First-principles data

r2SCAN predicts that rhombohedral LaCoNi2 (R-3m) has a largest atomic moment of 1.73 μB, a magnetisation of 0.34 T, a size of the spin polarisation at Fermi level of 30 % and a lead of parallel spins over the best other order of 60 meV per magnetic atom.
r2SCAN predicts that orthorhombic Sr2Pt (Pnma) has a formation energy of -0.68 eV/atom.